Computed values

compound, space group, theory, "rms displacement at 298 K (Na, a) [Å]", "rms displacement at 298 K (Na, b) [Å]", "rms displacement at 298 K (Na, c) [Å]", "rms displacement at 298 K (Zr, a) [Å]", "rms displacement at 298 K (Zr, b) [Å]", "rms displacement at 298 K (Zr, c) [Å]"
parakeldyshite (Na2ZrSi2O7), "P-1, No. 2", r²SCAN, 0.138, 0.140, 0.131, 0.064, 0.067, 0.068